Relaxed structures from a DFT study of the aqueous cleavage of the Si-O bond of SiF3-OGa(OH)2(H2O) (a cluster model of a silicate of Ga) by OH⁻; 3 further explicit waters

They can include metastable forms and fragments. Learned potentials proposed many of the starting structures.

The reactants' complex (3 F, 1 Ga, 11 H, 8 O and 1 Si atoms, charge -1, singlet), relaxed in B3LYP-D4 in a continuum of water:
24
pbc="F F F"
O 0.625 1.096 0.66
Ga 0.796 -0.37 -0.476
O 2.325 -0.161 -1.496
O -0.773 -0.59 -1.437
O 0.91 -1.934 0.548
Si 0.456 -2.563 1.903
F 0.699 -1.642 3.183
F 1.227 -3.924 2.222
F -1.092 -2.956 1.968
O -1.646 0.648 2.184
O -2.823 -1.046 0.258
O -0.038 3.193 -0.927
O 1.75 2.193 -2.889
H 1.436 1.281 1.158
H 2.459 -0.907 -2.1
H -2.097 -0.892 -0.405
H -0.924 0.142 -2.054
H -0.81 0.848 1.703
H -2.127 0.057 1.564
H -2.654 -1.935 0.603
H 0.168 2.454 -0.296
H -0.973 3.074 -1.152
H 2.006 1.348 -2.453
H 1.1 2.588 -2.267

The products' complex (3 F, 1 Ga, 11 H, 8 O and 1 Si atoms, charge -1, singlet), relaxed in B3LYP-D4 in a continuum of water:
24
pbc="F F F"
O 1.172 -1.631 -1.287
Ga -0.61 -1.317 -1.69
O -0.866 0.625 -1.533
O -1.001 -1.769 -3.427
O -1.707 -2.045 -0.409
Si 1.045 -0.01 2.194
F 1.573 -0.948 3.437
F 0.009 -1.291 1.718
F 2.048 1.255 2.747
O -0.322 0.939 2.439
O 1.359 1.949 -1.017
O 1.877 -0.047 0.759
O -2.279 1.208 0.59
H 1.764 -1.381 -2.012
H -1.447 0.859 -0.736
H -0.117 1.826 2.77
H -1.937 -1.625 -3.634
H -2.942 0.515 0.73
H -1.303 -1.856 0.457
H 2.016 1.929 -1.729
H 1.596 -0.715 0.074
H 1.691 1.312 -0.336
H -1.609 1.074 1.31
H -0.011 1.145 -1.413

An intermediate (3 F, 1 Ga, 11 H, 8 O and 1 Si atoms, charge -1, singlet), relaxed in B3LYP-D4 in a continuum of water:
24
pbc="F F F"
O 0.162 -3.331 -0.072
Ga -0.536 -1.638 -0.203
O 0.548 -0.696 -1.542
O -2.285 -1.462 -0.778
O -0.32 -0.754 1.37
Si 0.237 0.659 1.941
F 0.27 0.817 3.574
F 1.898 0.075 2.034
F -1.316 1.415 1.934
O 0.779 1.927 0.973
O -0.345 1.765 -1.572
O 2.922 -0.628 -0.393
O -2.801 1.193 -0.419
H -0.104 -3.889 -0.818
H -1.289 1.632 -1.307
H -2.715 0.221 -0.59
H -2.428 -1.833 -1.661
H 0.084 1.992 -0.715
H 0.22 0.259 -1.655
H 1.733 1.903 0.811
H 3.519 0.081 -0.678
H 1.498 -0.634 -1.212
H -2.381 1.31 0.458
H 2.649 -0.385 0.521

An intermediate (3 F, 1 Ga, 11 H, 8 O and 1 Si atoms, charge -1, singlet), relaxed in B3LYP-D4 in a continuum of water:
24
pbc="F F F"
O -1.088 -0.056 2.413
Ga 0.178 -0.953 1.429
O 1.478 0.354 0.897
O 0.931 -2.369 2.307
O -0.441 -1.429 -0.296
Si -0.074 -0.843 -2.068
F 0.213 -0.421 -3.692
F -1.611 -1.479 -2.44
F 0.612 -2.391 -2.347
O -0.773 0.708 -1.683
O 0.575 2.807 1.097
O 1.513 -0.255 -1.529
O -1.877 1.79 0.531
H -1.697 -0.659 2.865
H 1.178 1.313 1.02
H 0.594 3.166 1.998
H 1.472 -2.91 1.711
H -1.529 1.334 -0.282
H -0.206 1.434 -1.975
H 2.215 -0.899 -1.699
H 1.595 0.192 -0.129
H -1.109 -2.13 -0.295
H -1.77 1.119 1.246
H -0.378 2.577 0.922

An intermediate (3 F, 1 Ga, 11 H, 8 O and 1 Si atoms, charge -1, singlet), relaxed in B3LYP-D4 in a continuum of water:
24
pbc="F F F"
O -1.331 0.216 2.018
Ga 0.391 0.715 1.55
O 0.969 2.096 2.615
O 1.505 -0.76 1.385
O 0.312 1.275 -0.285
Si 0.642 0.524 -1.966
F -0.757 1.365 -2.461
F 1.596 1.864 -2.372
F 0.81 -0.152 -3.502
O -0.591 -0.864 -1.527
O 1.926 -0.409 -1.352
O -2.767 -0.171 -0.199
O 0.256 -2.769 0.139
H -1.717 0.812 2.677
H 1.886 2.337 2.418
H 1.951 -0.535 -0.384
H -0.495 -3.091 0.659
H -1.448 -0.564 -1.095
H -0.305 2.016 -0.386
H 2.124 -0.869 2.122
H -2.306 0.028 0.665
H -3.137 0.675 -0.493
H 0.732 -2.127 0.73
H -0.246 -1.61 -0.955

An intermediate (3 F, 1 Ga, 11 H, 8 O and 1 Si atoms, charge -1, singlet), relaxed in B3LYP-D4 in a continuum of water:
24
pbc="F F F"
O -1.085 0.299 -1.913
Ga -0.075 1.528 -0.934
O -1.326 2.481 0.07
O 1.086 2.645 -1.812
O 0.778 0.468 0.435
Si 1.625 -1.082 0.012
F 3.079 -0.532 0.67
F 1.142 -1.71 1.509
F 2.291 -2.567 -0.442
O -2.035 -1.77 1.206
O -1.402 0.744 2.132
O -0.084 -1.749 -0.63
O 1.879 -0.362 -1.531
H -0.858 0.32 -2.855
H -0.987 3.347 0.343
H 1.816 2.121 -2.174
H 0.23 0.441 1.25
H -1.88 -0.887 1.62
H -0.509 -1.07 -1.246
H -1.519 1.119 3.017
H -1.523 1.491 1.484
H -0.76 -1.87 0.096
H 2.053 -0.998 -2.237
H -1.938 -2.408 1.929

An intermediate (3 F, 1 Ga, 11 H, 8 O and 1 Si atoms, charge -1, singlet), relaxed in B3LYP-D4 in a continuum of water:
24
pbc="F F F"
O 1.645 -2.696 -0.324
Ga 1.262 -0.899 -0.323
O 1.485 -0.25 -2.045
O 2.103 0.207 0.903
O -0.589 -0.586 0.179
Si -1.473 -1.309 1.443
F -2.82 -0.368 1.016
F -0.086 -2.191 1.861
F -1.428 -0.567 2.903
O -2.306 -2.731 1.248
O -1.171 1.79 -0.501
O 0.773 2.521 1.283
O 0.194 1.942 -2.854
H 1.269 -3.092 0.477
H 1.414 -0.961 -2.7
H 3.044 0.326 0.705
H 1.296 1.679 1.185
H -0.924 0.34 -0.154
H -3.229 -2.613 0.981
H -0.534 2.185 0.147
H 0.473 2.528 2.204
H -0.747 1.927 -1.387
H 0.688 1.106 -2.617
H -0.34 1.712 -3.629

An intermediate (3 F, 1 Ga, 11 H, 8 O and 1 Si atoms, charge -1, singlet), relaxed in B3LYP-D4 in a continuum of water:
24
pbc="F F F"
O -0.921 -1.498 0.602
Ga -1.334 -0.513 -0.945
O -1.97 1.188 -0.506
O -2.523 -1.56 -1.901
O 0.206 -0.2 -1.91
Si 1.501 0.74 -1.989
F 1.367 2.364 -1.834
F 2.973 0.024 -2.007
F 1.55 0.897 -3.663
O 1.776 0.793 -0.103
O -0.77 -0.093 2.916
O -0.098 2.017 1.234
O 1.734 -1.66 0.856
H -1.429 -2.321 0.654
H -2.856 1.153 -0.115
H -2.803 -1.123 -2.718
H -0.263 1.373 1.963
H 1.075 1.304 0.428
H 1.837 -0.122 0.312
H -0.037 -0.483 3.416
H -0.849 1.829 0.606
H -0.853 -0.658 2.102
H 1.948 -1.735 1.798
H 0.74 -1.715 0.803
